- SrMn2CrF8 (Cmmm): r2SCAN+U mean Bader basin volume (Sr) 17.1 Å³, mean Bader basin volume (Mn) 10.6 Å³, mean Bader basin volume (Cr) 10.5 Å³, mean Bader basin volume (F) 15.9 Å³
- Na2BaPbO4 (I-42m): r2SCAN meta-GGA energy above hull 48 meV/atom, cohesive energy 4.06 eV/atom, density 5.70 g/cm³, formation energy with spin-orbit coupling -1.739 eV/atom
- Sc8NiSn2 (C2/m): r2SCAN meta-GGA mean Bader basin volume (Sc) 15.6 Å³, mean Bader basin volume (Ni) 34.8 Å³, mean Bader basin volume (Sn) 41.9 Å³
- KPrSiSe4 (P21): r2SCAN+rVV10 electron effective mass 1.20 electron masses
- ScOI (C2/m): r2SCAN+rVV10 mean Bader basin volume (Sc) 9.6 Å³, mean Bader basin volume (O) 12.8 Å³, mean Bader basin volume (I) 44.4 Å³
- Ag6Sn5 (C2/c): r2SCAN meta-GGA mean Bader charge (Ag) -0.23 e, mean Bader charge (Sn) 0.28 e
- Y3CoZn (C2/m): r2SCAN meta-GGA mean spins within spheres (Co) 1.14 μB
- FeNiPt2 (I4/mmm): r2SCAN meta-GGA plasma frequency 6.03 eV, rms Fermi velocity 4.69 ×10⁵ m/s, resistivity times mean free path 8.73 ×10⁻¹⁶ Ω m², lowest plasma frequency 6.00 eV, highest plasma frequency 6.04 eV, resistivity times mean free path along best axis 7.94 ×10⁻¹⁶ Ω m²
- MgBe2N2 (P-3m1): r2SCAN shifted to the HSE06 gap onset of direct absorption at 1 per μm 6.59 eV, calculated onset above band gap 1.19 eV, onset of direct absorption at 10 per μm 7.24 eV, direct absorption at 589 nm 0.00 per μm, efficiency of an ideal solar cell 0.5 μm thick by direct absorption 0.0 %
- Li4GaF7 (F-43m): r2SCAN + SOC r2SCAN gap with the coupling 7.25 eV
- LaMg2H7 (P41212): r2SCAN meta-GGA quadrupole coupling size (Mg) 2.39 MHz, highest NQR line (Mg) 0.657 MHz
- ScZrNi2Sb2 (I-42d): r2SCAN meta-GGA nearest neighbours (Zr–Ni) 2.62 Å, nearest neighbours (Ni–Sb) 2.64 Å, nearest neighbours (Sc–Ni) 2.66 Å
- SrO2 (I4/mmm): r2SCAN meta-GGA elastic constant (C11) 178 GPa, elastic constant (C12) 68.3 GPa, elastic constant (C13) 41.6 GPa, elastic constant (C33) 135 GPa, elastic constant (C44) 36.0 GPa, elastic constant (C66) 67.9 GPa
- Ni6PdO8 (Fm-3m): r2SCAN+U gap slope with pressure -10.6 meV/GPa, calculated gap slope with log volume 1.91 eV, calculated least direct gap slope with log volume 0.71 eV, log moment slope with log volume 0.12, hydrostatic bulk modulus 180 GPa
- Ti5WPd4 (P4/mmm): r2SCAN meta-GGA (remark: metallic, and in good metals electrons carry most of the heat) bulk over shear modulus 4.64, longitudinal sound speed 4.86 km/s, transverse sound speed 1.99 km/s, mean sound speed 2.25 km/s, Debye temperature 267 K, minimum lattice thermal conductivity 0.78 W/(m K)
- RbMnThS4 (P-1): r2SCAN+rVV10 sizes of spin moments (with spin-orbit coupling, Mn) 3.41 μB
- Rb6HBr3Cl2 (C2/m): r2SCAN+rVV10 electron mass (at 7° from [101]) 0.89 m_e, electron mass (at 7° from [10−1]) 0.90 m_e, electron mass (along b) 0.92 m_e
- ordered MgZr0.5Ti0.5 (P4mm): r2SCAN meta-GGA plasma frequency 3.71 eV, rms Fermi velocity 4.58 ×10⁵ m/s, resistivity times mean free path 19.0 ×10⁻¹⁶ Ω m², lowest plasma frequency 2.81 eV, highest plasma frequency 4.08 eV, resistivity times mean free path along best axis 15.1 ×10⁻¹⁶ Ω m²
- CdPH (Ama2): r2SCAN meta-GGA electron mass (along a) 0.18 m_e, electron mass (along b) 0.21 m_e, electron mass (along c) 0.21 m_e
- Ho6FeBi2 (P-62m): r2SCAN+rVV10 mean interband ε2 from 800 to 2500 nm 29
- Sr2Ni2As2N (C2/m): r2SCAN meta-GGA elastic constant (C46) 5.6 GPa
- zinc blödite (Na2Zn(SO4)2·4H2O): r2SCAN meta-GGA nearest neighbours (H–O) 0.98 Å, nearest neighbours (S–O) 1.47 Å, nearest neighbours (Zn–O) 2.06 Å, nearest neighbours (Na–O) 2.35 Å
- Zr4IrN2 (Cmcm): r2SCAN meta-GGA mean Bader charge (Zr) 1.62 e, mean Bader charge (Ir) -2.58 e, mean Bader charge (N) -1.95 e
- C13H18Cl2FeN4O (P1): r2SCAN+rVV10 elastic constant (C11) 24.7 GPa, elastic constant (C12) 11.9 GPa, elastic constant (C13) 9.0 GPa, elastic constant (C22) 19.2 GPa, elastic constant (C23) 12.9 GPa, elastic constant (C33) 24.9 GPa